First-principles data

Co₃P (#129) was studied in r2SCAN meta-GGA, where its calculated bandgap energy equals 0.0 eV.
B₂O₃ (#60) was studied in HSE06 hybrid DFT, where its calculated bandgap energy equals 10.6 eV. Experiment gives B2O3 (amorphous) an optical gap of 7.2 eV (UV absorption edge).